r2SCAN+rVV10 predicts that the (210) surface of Cd3AsCl3 (Pnma) has a surface energy σ of 0.42 J m⁻². DFT (r2SCAN) gives the Ba$_2$TmNbO$_6$(210) surface (Fm-3m) a surface energy σ of 1.30 J m⁻². DFT (r2SCAN) predicts that the Pb$_3$O$_4$(120) surface (Pbam) has a surface energy σ of 0.36 J m⁻². DFT (r2SCAN) predicts that the Hf$_3$N(10-10) surface (R-3c) has a surface energy σ of 2.33 J m⁻². r2SCAN+rVV10 predicts that the LaSnBi(150) surface (Cmcm) has a surface energy σ of 0.92 J m⁻². DFT (r2SCAN) predicts that the Ir$_3$Cu(110) surface (Pm-3m) has a surface energy σ of 2.25 J m⁻². r2SCAN+rVV10 predicts that the ZnAlAsS(11-20) surface (R3m) has a surface energy σ of 0.79 J m⁻². DFT (r2SCAN) predicts that the NiRhB(102) surface (Pnma) (spin-restricted) has a surface energy σ of 2.45 J m⁻². DFT (r2SCAN) predicts that the MnRhZn$_6$(110) surface (P4/mmm) has a surface energy σ of 1.43 J m⁻². DFT (r2SCAN) gives the Ba$_3$NiO$_4$(0001) surface (R3c) (remark: may be polar) a surface energy σ of 0.74 J m⁻². DFT (r2SCAN) gives the (131) surface of Mn5B6 (Cmmm) a surface energy σ of 2.28 J m⁻². r2SCAN+rVV10 gives the CuIn$_3$As$_2$Se$_2$(001) surface (P-4m2) a surface energy σ of 0.37 J m⁻². DFT (r2SCAN) gives the V$_5$Ge$_3$(0001) surface (P6$_3$/mcm) a surface energy σ of 1.70 J m⁻². r2SCAN+rVV10 gives the Hg$_3$BeS$_4$(102) surface (I-42m) a surface energy σ of 0.43 J m⁻². DFT (r2SCAN) gives the Pa$_2$Pt(131) surface (Fmmm) a surface energy σ of 1.61 J m⁻². DFT (r2SCAN) predicts that the Ho$_7$S$_8$(100) surface (Fm-3m) has a surface energy σ of 0.71 J m⁻². DFT (r2SCAN) predicts that the (10-11) surface of Nb2Co3Ga (P63/mmc) has a surface energy σ of 2.62 J m⁻². DFT (r2SCAN) gives the pyrochlore La$_2$Hf$_2$O$_7$(110) surface (Fd-3m) a surface energy σ of 1.42 J m⁻². DFT (r2SCAN) gives the BaGaGe(11-20) surface (P6$_3$/mmc) a surface energy σ of 0.69 J m⁻². r2SCAN+rVV10 gives the BaS$_2$(111) surface (C2/c) a surface energy σ of 0.47 J m⁻². DFT (r2SCAN) gives the Sc$_3$PtSi$_3$(201) surface (Pnma) a surface energy σ of 1.55 J m⁻². DFT (r2SCAN) gives the Zr$_5$Si$_3$B(0001) surface (P6$_3$/mcm) a surface energy σ of 1.95 J m⁻². r2SCAN+rVV10 gives the (102) surface of MgCdGe2P4 (I-4) a surface energy σ of 0.93 J m⁻². DFT (r2SCAN) predicts that the TiCu$_5$(11-20) surface (P-62m) has a surface energy σ of 1.81 J m⁻².